Simulation summary

Crystal; Symmetry; Functional; Result; experimental value
ZnGaON; P3m1; HSE06; formation energy -1.04 eV atom⁻¹; -
ordered Ag4Br0.5Cl0.5; Amm2; rev-vdW-DF2; "density 8.05 g/cc; energy above the lowest-energy combination of other phases 48 meV atom⁻¹; total density of states (TDOS) at E_F 0.20 per eV per atom"; -
GeSe; P21/m; optB86b-vdW; "density 5.38 g/cc; energy above the lowest-energy combination of other phases 16 meV atom⁻¹"; GeSe (orthorhombic, Pnma): density = 5.52 g/cm³
AgVS2; Cm; r²SCAN+rVV10; formation energy -0.82 eV atom⁻¹; -